{"compound": "isolated Ta atom on suspended single-layer h-BN containing a V_B, strained 2% biaxially in tension", "system": "TS for passing through the sheet", "method": "r2SCAN+rVV10", "atom-to-midplane distance of the sheet [angstrom]": 0.06, "Bader partial charge of tantalum [e]": 1.64, "atomic moment of tantalum by Hirshfeld analysis [Bohr magnetons]": 0.00, "M_tot [Bohr magnetons]": 0.0, "shortest Ta-N distance [angstrom]": 1.88, "shortest Ta-B distance [angstrom]": 2.66}